C6Ca2MgN6O6 (R-3) by MACE-MPA-0 (machine-learned potential) (remark: without LO-TO splitting) → highest-frequency Γ mode without LO–TO splitting 1515 cm⁻¹